{"compound": "RbBe2(BO3)F2", "space_group": "R-3c, no. 167", "method": "r²SCAN", "E_form [eV atom⁻¹]": -3.04}
{"compound": "Rb4Na2BiP", "space_group": "P-6m2, no. 187", "method": "r2SCAN + spin-orbit coupling", "SOC-corrected r2SCAN band gap [eV]": 0.00}
{"compound": "Pm6CoCl10", "space_group": "P-1, no. 2", "method": "r2SCAN+rVV10", "volume per atom [Å^3/atom]": 28.7}
{"compound": "La2NiPtP2", "space_group": "P-6m2, no. 187", "method": "r²SCAN", "plasma frequency ωp [eV]": 2.85, "rms Fermi velocity ⟨v_F²⟩^(1/2) [×10⁵ m/s]": 4.47, "ρλ [×10⁻¹⁶ Ω m²]": 28.1, "lowest plasma frequency ωp [eV]": 1.75, "plasma frequency along the direction where it is highest [eV]": 3.26, "figure of merit ρλ along the optimal transport axis [×10⁻¹⁶ Ω m²]": 22.2}